Calculations on Li2TaNbO6 in R3 with DFT-r2SCAN yield a frequency-pressure slope of the highest phonon mode of 3.1 cm-1/GPa, a Grüneisen parameter of the highest-frequency mode of 0.42, a smallest Gruneisen parameter of phonon modes at 50 cm-1 and above of 0.26 and a bulk modulus of 124 GPa.
Calculations on Pt2Ge in I4/mmm with DFT-r2SCAN yield a Drude plasma frequency in the a direction of 6.0 eV and a Drude plasma energy ħω_p in the c direction of 9.1 eV.
Calculations on In2GeS in I-42d with r²SCAN + spin-orbit coupling (remark: The undoped crystal's own electrons and holes change the coefficient by 10 μV/K or more up to 10¹⁹ per cm³ at 600 K and up to 10²⁰ at 900 K, and the second set's often at heavier doping and lower temperature too. Those values, of which some even have their sign reversed, hang on the gap, and on giving electrons and holes the same relaxation time. r2SCAN usually makes a gap too narrow. HSE06 gives these bands a gap of 0.70 eV) yield an equilibrium electron-hole pair density of the undoped crystal at 300 K of 2.2e+15 cm⁻³, an equilibrium electron-hole pair density of the undoped crystal at 600 K of 3.5e+17 cm⁻³ and an equilibrium electron-hole pair density of the undoped crystal at 900 K of 2.4e+18 cm⁻³.
With HSE06 + spin-orbit coupling, we obtain for holes in Ba3Bi2TeO9 in P-3c1 a thermoelectric power (TEP) at 900 K with doping of 1e+18 per cubic centimetre of 722 μV/K, a thermoelectric power (TEP) at 900 K with doping of 1e+19 per cubic centimetre of 523 μV/K, a thermoelectric power (TEP) at 900 K with doping of 1e+20 per cubic centimetre of 325 μV/K and a thermoelectric power (TEP) at 900 K with doping of 1e+21 per cubic centimetre of 127 μV/K.